Computed values

According to r2SCAN, the Si–vacancy pair moving on the In sublattice in bixbyite In2O3 (doubly negative) (remark: this method missed its lab check) has a migration energy barrier for 3D percolation of 2.04 eV.

According to r²SCAN+U, the (001) surface of MnTi2O4 (I41/a) (ending in half a plane of Mn over 2 O, from the bulk band edges) has an IP of 4.11 eV.

According to r2SCAN, O on N's site in β-Si3N4 (P63/m) has a metastable (+/0) defect level above the top of the valence band of 3.44 eV.

According to r2SCAN, the (001) surface of DyCu2Ge2 (I4/mmm) (ending in half a plane of Dy over Ge) has a surface energy σ of 1.54 J/m².

According to r2SCAN, the (11-20) surface of La3MnAlS7 (P63) (ending in La over LaS2, from the bulk band edges) has an electron affinity χ of 1.96 eV.

According to HSE06, Ba3In4O9(02-27) (No. 155) (terminated by Ba2In2O4 (out of Ba3In4O7) over O, from the bulk band edges) has an IP of 5.54 eV.

According to HSE06, Ge3F8(011) (No. 14) (terminated by Ge over F, from the bulk band edges) has an IP of 8.81 eV.

According to r²SCAN+rVV10, Cd2Zn2Te3Se(30-1) (No. 5) (terminated by ZnTe over Cd2TeSe) has a surface energy σ of 0.42 J/m².

According to DD-RSH-CAM, F vacancy in Ag2PO3F (C2/c) (remark: further charges may be stable) has a (+/−) defect level above the top of the valence band of 3.18 eV and a (+/−) defect level below the bottom of the conduction band of 1.45 eV.

According to r²SCAN with HSE06 band edges, Mg on Ga's site in Sr6Y2Ga4O15 (C2) (site 4c at 0.19 0.07 0.76) has a zero-phonon line for electron capture in charge state 0 of 4.19 eV, a lattice relaxation energy for electron capture by the 0 charge state of 1.35 eV, an average vibrational quantum for electron capture by a centre of charge 0 of 53 meV, a classical barrier for nonradiative electron capture in the 0 charge state of 1.48 eV, a peak emission energy E_em for electron capture at charge 0 (if radiative) of 2.83 eV and a PL FWHM (300 K, electron capture, initial charge 0) of 0.72 eV.

According to r²SCAN+rVV10 with HSE06 band edges, the point defect Vac_Re in Re6Se7I4 (No. 161) (18b (0.16, 0.02, 0.57), μ_i set by the competing phases the host would decompose into) (remark: further charges may be stable) has a formation energy (E_F = E_g/2) of 3.27 eV.

According to r²SCAN with HSE06 band edges, the point defect H_i in LaCuOS (No. 129) has a zero-phonon line for electron capture in charge state 0 of 1.81 eV, a lattice relaxation energy for electron capture by the 0 charge state of 0.49 eV, an average vibrational quantum for electron capture by a centre of charge 0 of 68 meV, a classical barrier for nonradiative electron capture in the 0 charge state of 0.89 eV, a peak emission energy E_em for electron capture at charge 0 (if radiative) of 1.32 eV and a PL FWHM (300 K, electron capture, initial charge 0) of 0.46 eV.

At the r²SCAN+rVV10 level, Y2C (No. 164) shows a NN Y–C separation of 2.48 Å.

At the r²SCAN+rVV10 level, C6H16Ag2Cl4N2 (No. 14) shows a formation enthalpy of -0.38 eV atom⁻¹.

According to r2SCAN, Sc3Se2S2 (No. 12) has a NN Sc–S separation of 2.61 Å and a NN Sc–Se separation of 2.67 Å.

At the r²SCAN with HSE06 band edges level, the point defect Co_Zn in AgZnVO4 (No. 82) (remark: further charges may be stable) shows a PL FWHM (300 K, electron capture, initial charge +1) of 0.50 eV.

At the r²SCAN+rVV10 with HSE06 band edges level, the point defect Mg_Sb in Sb2S3 (No. 12) (4i site, fractional coordinates 0.13, 0, 0.49, growth regime where this defect forms most readily) shows a formation energy E_f of the defect with charge +1 for a Fermi level at the top of the valence band of 1.25 eV and a formation energy E_f of the defect with charge -1 for a Fermi level at the top of the valence band of 1.48 eV.

At the r2SCAN level, a substitutionally disordered alloy of Ta5Ge1.5Ga1.5 (No. 140) shows a mixing enthalpy ΔH_mix of -7.7 meV per atom, an alloy interaction parameter of -0.083 eV per shared site, a mass density of 14.05 g/cc and a departure of the cell volume from Vegard's law (positive if larger) of -0.1 %.

At the r²SCAN+rVV10 level, As2Se3(100) (No. 62) (terminated by Se over AsSe) shows a mean of the two principal surface stresses (tension positive) of 0.3 N/m.

According to r²SCAN+rVV10, TlHgAsS3(111) (No. 64) (terminated by S (out of TlS) over Hg, S, As (out of AsS), S (out of AsS), As (out of AsS), S, Hg, S (out of AsS), Tl, Tl (out of TlS) and S) has a mean of the two principal surface stresses (tension positive) of 0.1 N/m.

According to r²SCAN with HSE06 band edges, the point defect Mg_Li in LiAsF6 (No. 148) (remark: further charges may be stable) has a number of unpaired spins in charge state +1 of 0.00 and a number of unpaired spins in charge state 0 of 1.

At the r2SCAN level, Sr3Cu2Sc2O5S2(103) (No. 139) (terminated by ScO (out of CuScO2) over O, from the bulk band edges) shows an IP of 3.44 eV.

At the r2SCAN level, A15 Nb3Ge(110) (terminated by a half layer of Ge over Nb) shows a workfunction of 4.13 eV.

According to r2SCAN, Ni7Si8(001) (No. 10) (terminated by Si over Ni, Ni, Si, Si and Ni) has a workfunction of 4.63 eV.